Calculated properties

crystal & symmetry & theory & result \\
\hline
Fr2NaYbAt6 & No. 225 & r2SCAN+rVV10 & computed Eg (with SOC) 0.00 eV \\
ZrBi2 & No. 58 & r2SCAN+rVV10 & shortest Zr–Bi distance 3.03 angstrom; nearest-neighbour spacing d(Bi–Bi) 3.08 angstrom \\
HfTiNi & Cmcm & r2SCAN & interband contribution to ε2 at 3 eV 14; interband contribution to ε2 at 5 eV 11 \\
BaTeSe3 & No. 14 & r2SCAN+rVV10 & density of states at the Fermi energy including spin-orbit interaction 0.18 per eV per atom \\
C13H13NO4 & No. 5 & r2SCAN+rVV10 & Bader partial charge averaged over C sites 0.15 e; Bader partial charge averaged over H sites 0.08 e; Bader partial charge averaged over O sites -0.84 e; Bader partial charge averaged over N sites 0.43 e \\
CsK2NpO5 & No. 71 & r2SCAN shifted to the HSE06 gap & refractive index for 589 nm light polarised parallel to the a-axis 1.91; b-axis refractive index at 589 nm 1.91; refractive index along the c axis at 589 nm 1.92 \\
Ni2IrGa & No. 216 & r2SCAN & saturation magnetisation μ_0M_s 0.28 T; spin polarization ratio at the Fermi level -78 % \\
RbKZrBr6 & P-31c & r2SCAN+rVV10 & shortest Zr–Br distance 2.64 angstrom; shortest K–Br distance 3.25 angstrom; shortest Rb–Br distance 3.38 angstrom \\